Calculated properties

At the r2SCAN level, CeAlBO5 (P21/c) shows a volume of 11.3 Å³/atom.
At the r2SCAN+rVV10 level, orthorhombic MgSiO2(TeO3) (Pbcn) shows a volume of 12.8 Å³/atom.
According to r2SCAN+D4, trigonal GeSb4Te4 (P-3m1) has a volume of 31.1 Å³/atom.
According to r2SCAN, rhombohedral Hf5Nb3 intermetallic (R-3m) has a volume of 20.6 Å³/atom.